Calculated properties

BiHfMg in P4/nmm, (100) facet, 8.7 Å thin film / optB88-vdW / DOS near EF (about ±0.2 eV) 0.380 states/eV per atom
Nb5Si2P in Fmmm, neutral Nb vacancy (4-fold site), 32-atom cell, from the pure elements / BEEF-vdW (remark: doubtful: it includes the strain energy of another functional's geometry) / energy of formation 1.9 eV
HfZrO4 (HZO) in I41/a / PBEsol / cell volume per atom 11 Å3/atom
CaCl6Li2Mg in R3, point defect Sb_Mg, site fraction 1/4 / r²SCAN+D3(BJ)-ATM / net μ_spin per cell 1 μ_B / maximum site-projected spin moment 0.423 μ_B
As2Nb3P2Ta in P1, point defect Mo_Nb (next to 2 As and 4 P), site fraction 1/9 / r2SCAN / cell parameter a 3.377 Å / b lattice parameter 6.233 Å / lattice constant c 6.808 Å / ⟨d⟩ from the doped site to its 6 NNs 2.546 Å / volume change per atom -0.873 %
2H-ScCuO2 in P63/mmc, Na substituting for Cu, 1 in 8 / SG4 / substitution energy -1.2 eV
AlBa2Ga in R3m / r²SCAN+rVV10 / DOS near EF (about ±0.4 eV) 0.762 states/eV per atom
Li6UO6 (hexalithium uranate) in R-3m, (10-11) facet, 5.2 Å thin film / HSE06 / theoretical minimum vertical band gap 4.146 eV